Calculated properties

PW91 gives GeTaCSn (space group #25) a density of states within about 0.2 eV of the Fermi level of 0.570 states/eV per atom and a mean Fermi velocity of 4.599 10⁵ m/s.

PBE gives TiWSi₄ (space group #22) a density of states within about 0.2 eV of the Fermi level of 0.331 states/eV per atom.

PBEsol gives W (wolfram) (space group #225) a density of states within about 0.2 eV of the Fermi level of 1.255 states/eV per atom and a mean Fermi velocity of 4.845 10⁵ m/s.

WC gives TiSi₂ (titanium disilicide) (space group #139) a density of states within about 0.2 eV of the Fermi level of 0.785 states/eV per atom and a mean Fermi velocity of 4.250 10⁵ m/s.

PBE+SOC predicts that WRu (space group P4/mmm) has a density of states within about 0.2 eV of the Fermi level of 1.027 states/eV per atom and a mean Fermi velocity of 5.678 10⁵ m/s.

PBE gives Zr₄CoCu (space group #97) a density of states within about 0.2 eV of the Fermi level of 1.171 states/eV per atom.

r2SCAN+rVV10 predicts that MoPBr (space group #187) (pressure: 1.5 GPa) has a density of states within about 0.2 eV of the Fermi level of 0.855 states/eV per atom.

r2SCAN gives TiNbN₂ (space group #123) a density of states within about 0.2 eV of the Fermi level of 0.421 states/eV per atom and a mean Fermi velocity of 8.550 10⁵ m/s.

PBEsol predicts that Ga₂TeS (space group #166) has a density of states within about 0.2 eV of the Fermi level of 0.409 states/eV per atom and a mean Fermi velocity of 8.671 10⁵ m/s.

PBE predicts that PbGe (space group #216) (at the lattice parameters of SnGe) has a density of states within about 0.2 eV of the Fermi level of 0.124 states/eV per atom.

PBE gives TiMoGe (space group #156) a density of states within about 0.2 eV of the Fermi level of 0.680 states/eV per atom and a mean Fermi velocity of 2.654 10⁵ m/s.

MS2 predicts that a two-dimensional structure of SnTe₂ (tin ditelluride) has a density of states within about 0.2 eV of the Fermi level of 0.407 states/eV per atom.

r2SCAN+rVV10 predicts that SnC (tin monocarbide) (space group #156) has a density of states within about 0.2 eV of the Fermi level of 0.224 states/eV per atom.

PBEsol gives TaMoN₂ (space group #123) (at the lattice parameters of TaNbN₂) a density of states within about 0.2 eV of the Fermi level of 0.604 states/eV per atom and a largest spin moment on one atom of 0.000 μB.

PBE gives Heusler LiAg₂In (space group #225) a density of states within about 0.2 eV of the Fermi level of 0.285 states/eV per atom, a mean Fermi velocity of 12.24 10⁵ m/s, a shear modulus (Hill average) of 17.78 GPa, a Young's modulus (Hill average) of 48.63 GPa, an elastic constant C11 of 68.20 GPa and an elastic constant C12 of 57.53 GPa.

rSCAN gives Mg₂Cu₃O₅ (space group #160) a density of states within about 0.2 eV of the Fermi level of 0.722 states/eV per atom.

SCAN predicts that tetragonal CrB (space group I41/amd) has a density of states within about 0.2 eV of the Fermi level of 0.494 states/eV per atom.

WC gives Sn (elemental tin) (space group #221) (remark: doubtful) a density of states within about 0.2 eV of the Fermi level of 0.574 states/eV per atom.

rev-vdW-DF2 predicts that CuS (cupric sulfide) (space group #186) has a density of states within about 0.2 eV of the Fermi level of 0.788 states/eV per atom, a mean Fermi velocity of 4.273 10⁵ m/s and an energy relative to the P63/mmc structure of 31.93 meV/atom.

PBEsol gives Sn₄PbGe₃ (space group #6) ([010], [001] shear strain component = +2.25%) a density of states within about 0.2 eV of the Fermi level of 0.112 states/eV per atom, an energy relative to the unstrained cell of 0.807 meV/atom and a shear stress of 0.371 GPa.

PBE gives ZrTiNbN₃ (space group #44) a density of states within about 0.2 eV of the Fermi level of 0.406 states/eV per atom.

PBE gives α-thallium metal a density of states within about 0.2 eV of the Fermi level of 0.444 states/eV per atom, a Drude plasma energy (mean over directions) of 7.032 eV, a Drude plasma energy (in the basal plane) of 6.505 eV, a Drude plasma energy (along c) of 7.981 eV, a resistivity times mean free path, ρλ (mean over directions) of 11.96 10⁻¹⁶ Ω m² and a resistivity times mean free path, ρλ (in the basal plane) of 13.99 10⁻¹⁶ Ω m².

LDA gives Cr3Co3Ir2 (space group P-6m2) (-0.8% biaxial strain in the (0001) plane) a density of states within about 0.2 eV of the Fermi level of 1.027 states/eV per atom, an energy relative to the unstrained cell of 3.107 meV/atom and a mean in-plane stress, positive in tension of -5.565 GPa.

optB88-vdW gives LaZn₅ (space group #191) a density of states within about 0.2 eV of the Fermi level of 0.385 states/eV per atom.

PBE gives Al₂CoCu (space group #123) ([110] axis strained uniaxially by +0.8%) a density of states within about 0.2 eV of the Fermi level of 0.499 states/eV per atom and a mean Fermi velocity of 4.311 10⁵ m/s.

RPBE predicts that Fe3Rh2Co3Ga2 (space group P4mm) has a density of states within about 0.2 eV of the Fermi level of 0.473 states/eV per atom, a spin polarisation near the Fermi level of -34.38 % and a largest spin moment on one atom of 3.084 μB.

PBE gives HfTaSi₂ (space group #65) a density of states within about 0.2 eV of the Fermi level of 0.495 states/eV per atom and a mean Fermi velocity of 5.238 10⁵ m/s.

PBE gives Ni₄SiGe₃ (space group #6) (+2% isotropic strain within the (010) plane) a density of states within about 0.2 eV of the Fermi level of 0.348 states/eV per atom and a mean in-plane stress, positive in tension of 1.780 GPa.

PBE+U predicts that WTiO₄ (space group #65) ([100], [010] shear strain component = +2.25%) has a density of states within about 0.2 eV of the Fermi level of 0.653 states/eV per atom, an energy relative to the unstrained cell of 0.798 meV/atom and a shear stress of 1.013 GPa.

r2SCAN gives NdPd₂Si₂ (space group #139) (+2.4% equibiaxial strain in (001), other strain components zero) a density of states within about 0.2 eV of the Fermi level of 0.689 states/eV per atom, a spin polarisation near the Fermi level of 17.20 % and a largest spin moment on one atom of 2.814 μB.

PBE predicts that PtNiSi₂ (space group #31) ([010] axis strained uniaxially by +1.5%) has a density of states within about 0.2 eV of the Fermi level of 0.300 states/eV per atom, an energy relative to the unstrained cell of 1.459 meV/atom and a uniaxial stress, positive in tension of 2.260 GPa.

LAK gives PdNi₃Ge₂Si₂ (space group #6) (pressure: 5 GPa) a density of states within about 0.2 eV of the Fermi level of 0.249 states/eV per atom.